Calculated properties

* L10 PtCd, spin-orbit: if heavy: the bands' velocities (r2SCAN, with PBEsol's spin-orbit correction) plasma energy in r2SCAN, with any correction for spin-orbit coupling 6.86 eV
* In₆S₇ (P2₁/m, no. 11): AMSET without the carriers' screening of phonons (r2SCAN's bands fitted to HSE06's, with spin-orbit coupling) share of polar phonons in the pure crystal's scattering of electrons at 600 K 98 %, ratio of the best axis's peak power factor with electrons at 600 K by AMSET to the worst axis's at that doping 3.9, peak power factor with electrons at 600 K by AMSET along the best axis 11.1 μW/(cm K²), conductivity with 10¹⁹ electrons per cm³ at 600 K by AMSET 20 S/cm, mobility with 10¹⁹ electrons per cm³ at 600 K by AMSET 13 cm²/(V s)
* 2H-BaMnO₃ (P6₃/mmc, no. 194): r2SCAN+U shear modulus 26 GPa, Young's modulus 72 GPa
* Mg₂Mn₂Al₄Mo₃O₁₆ (P6₃mc, no. 186): HSE06 hybrid DFT (remark: the magnetic order is undecided) magnetic moment 0.00 μB/atom
* ZnGe₂F₆ (P3̄, no. 147): r2SCAN meta-GGA magnetic moment 0.00 μB/atom
* (100) Mn₂Ni₈Ga₃Al₂Si surface (P4mm, no. 99): r2SCAN meta-GGA surface energy 1.56 J/m2
* Na₁₂Mg₈GeTe₁₂ (Im3̄, no. 204): r2SCAN meta-GGA bulk modulus 21 GPa
* body-centered orthorhombic BeH₂: HSE06 hybrid DFT formation energy -0.08 eV/atom [expt.: BeH2 (phase not stated): formation enthalpy -4.55 kcal/mol (298 K)]
* Ta₇Sb (F4₁32, no. 210): r2SCAN meta-GGA formation energy -0.12 eV/atom
* Cd₄SnGe₂SiAs₈ (P2, no. 3): HSE06, with r2SCAN's spin-orbit correction calculated band gap in the photodiode 0.63 eV
* CuHgZnAlS4 (I-4): r2SCAN+rVV10 density 5.00 g/cm³, energy above competing phases 20 meV/atom, cohesive energy 3.58 eV/atom
* La₂Si₂O₇ (Pnma, no. 62): r2SCAN meta-GGA density 4.59 g/cm³, energy above competing phases 19 meV/atom, cohesive energy 6.84 eV/atom [expt.: La2Si2O7 (monoclinic, P21/c): density 4.85 g/cm³]